According to PET-MAD-S 1.6 (machine-learned potential), L12 PdCu3 has an energy of formation of -0.10 eV per atom. At the RPA@r2SCAN level, AgZnAs (P6_3mc) (remark: doubtful: it includes the strain energy of another functional's geometry) shows an energy of formation of -0.01 eV per atom. According to TPSS, K2TeF2Cl4 (I4/mmm) has an energy of formation of -1.64 eV per atom. At the DFT (r2SCAN) level, BeCdPb2As4 (I-4) shows an energy of formation of -0.08 eV per atom. According to DFT (PBEsol), CaScMn2Ge2 (P-3m1) has an energy of formation of -0.35 eV per atom. At the DFT (r2SCAN) level, BiSbSeTe2 (C2) (remark: doubtful: it includes the strain energy of another functional's geometry) shows an energy of formation of -0.12 eV per atom. According to SCAN+rVV10, TaCo3Si5 (I-4m2) has an energy of formation of -0.43 eV per atom. According to AM05, Y2Pt4In3 (P-3m1) (remark: doubtful: it includes the strain energy of another functional's geometry) has an energy of formation of -0.74 eV per atom. At the BEEF-vdW level, YPd (Cmcm) shows an energy of formation of -0.90 eV per atom. Experimentally, YPd (phase not stated) has a formation enthalpy of -190 kJ/mol (298 K, high temperature calorimetry). According to DFT (r2SCAN), Sn3PbSe2Te2 (Fmm2) has an energy of formation of -0.37 eV per atom. At the DFT (PBEsol) level, Ti4W5 (P-3m1) shows an energy of formation of 0.01 eV per atom. At the RPA@r2SCAN level, SrIn2As2 (R-3m) shows an energy of formation of -0.73 eV per atom. According to hybrid DFT (HSE06), InSiGe2C3N (Pm) has an energy of formation of 0.19 eV per atom. At the RPA@r2SCAN level, Ti3Rh2Cu (P-3m1) shows an energy of formation of -0.53 eV per atom. At the DFT (PBEsol) level, RuCo2NiRhAl5 (Amm2) shows an energy of formation of -0.73 eV per atom. According to PET-OMat-S (machine-learned potential), Ta2VN3 (P-6) has an energy of formation of -1.07 eV per atom. According to optPBE-vdW, Co4Ga3Ge (R3) (remark: doubtful: it includes the strain energy of another functional's geometry) has an energy of formation of -0.17 eV per atom. According to DFT (PBEsol), Cs5HF4 (C2/m) has an energy of formation of -2.18 eV per atom. According to PET-OMat-S (machine-learned potential), MnFeCo3Ni2Pd (C2/c) has an energy of formation of 0.00 eV per atom. At the MACE-MPA-0 (machine-learned potential) level, RhAgNiAl5 (P3m1) shows an energy of formation of -0.40 eV per atom. According to DFT-LDA, ZnMnGe (P4/nmm) (remark: not the ground state; doubtful: it includes the strain energy of another functional's geometry) has an energy of formation of -0.04 eV per atom. According to vdW-DF3-opt2, C18H10Cl2As2 (P2_1/c) (remark: doubtful: it includes the strain energy of another functional's geometry) has an energy of formation of 0.08 eV per atom. According to DFT (r2SCAN), MgVRh2 (Fm-3m) has an energy of formation of -0.47 eV per atom. According to DFT (r2SCAN), Hf2SSe3 (P3m1) (remark: doubtful: it includes the strain energy of another functional's geometry) has an energy of formation of -1.62 eV per atom. According to SevenNet-0 (machine-learned potential), Cr3Rh7 (C2/m) (remark: not the ground state) has an energy of formation of -0.14 eV per atom. At the MS2 level, SbTiO3 (R3m) (remark: doubtful: it includes the strain energy of another functional's geometry) shows an energy of formation of -2.11 eV per atom. According to DFT (PBEsol), LiNbIrTl (F-43m) has an energy of formation of -0.20 eV per atom. According to SevenNet-l3i5 (machine-learned potential), Fe4IrCoSi2 (P-4m2) has an energy of formation of -0.44 eV per atom. According to SCAN, PtPdSn4 (P4/mmm) (remark: doubtful: it includes the strain energy of another functional's geometry) has an energy of formation of -0.44 eV per atom. At the DFT (r2SCAN) level, TaPt3Se8 (C2/m) (remark: doubtful: it includes the strain energy of another functional's geometry) shows an energy of formation of -0.51 eV per atom. According to SevenNet-0 (machine-learned potential), Y3Pt2Ag3 (P-62m) has an energy of formation of -0.77 eV per atom. At the DFT (PBEsol) level, CuGaSiTe4 (I-4) shows an energy of formation of -0.14 eV per atom.